Calculated properties

HfO2 in Pca21, F on O's site next to Zr on Hf's site, charge 0, spin 1/2, on the O site with 3 Hf at a mean 2.10 Å, about C1 symmetry, nucleus: Hf with 7 O at 2.05 to 2.20 Å, 3.35 Å from the atom with the most spin
functional: r2SCAN on HSE06 geometries
remark: the electron may be partly the host's own
atomic spin population (Voronoi partitioning): 0.041 electrons

4H-SiC, nearest-neighbor Ti<sub>Si</sub>–P<sub>C</sub> pair, 4H polytype, charge 0, spin 1/2, on the quasi-cubic site of C and the quasi-cubic site of Si, about Cs symmetry, nucleus: Si with 4 C at 1.83 to 1.90 Å, 3.23 Å from the atom with the most spin, mean of 2 alike
functional: DD-PBE0 on HSE06 geometries
remark: not fully relaxed
atomic spin population (Voronoi partitioning): 0.007 electrons